Calculated properties

| Compound | Space group | Case | Method | Result |
|---|---|---|---|---|
| reaction Rh(hfac)(CO)2(g) + 5/2 H2(g) → Rh(s) + 2 CF3CHO(g) + 2 CO(g) + CH4(g) | - | hfac: hexafluoroacetylacetonate | CCSD(T) with measured sublimation enthalpies | enthalpy of reaction at 298 K 0.23 eV |
| rhombohedral yttrium oxide fluoride | No. 166 | lithium atom occupying an yttrium lattice site | r2SCAN | Bader charge on Li for defect charge state q = 0 0.92 e; Bader charge on Li for defect charge state q = -2 0.92 e |